Compound	Symmetry	Case	Method	Result	experimental value
t-hafnium(IV) oxide	-	(100) surface plane, 7.1 Å film	PBEsol	theoretical energy band gap 3.71 eV	bulk HfO2 (amorphous): band gap 5.7 eV (electron energy loss spectroscopy)
YScN₂	C2/m, no. 12	(010) surface plane, 5.0 Å film	PBEsol	conduction band minimum below the vacuum level 2.91 eV	-
Cd₃Ag₅Zn₈	Pm3̄m, no. 221	-	PBEsol	density of states within about 0.4 eV of the Fermi energy 0.232 states/eV per atom	-
HfTiGe₂Si₂	F222, no. 22	W-for-Hf substitution, 25% W	PBE	a 5.012 Å; unit-cell edge length b 8.593 Å; lattice parameter c 8.812 Å; average bond length at the dopant site (10 nearest neighbors) 2.748 Å; relative variation of the volume per atom -2.420 %	-